DFT results

A Zr_Hf-V_O pair in baddeleyite-type HfO2 (charge +1, spin 1/2, on the O site with 3 Hf at a mean 2.08 Å, about C1 symmetry, nucleus: Zr with 6 O at 2.03 to 2.24 Å, part of the defect and with the most spin) was studied in HSE06, where its f-projected spin magnetization within the atom's PAW sphere equals 0.001 electrons.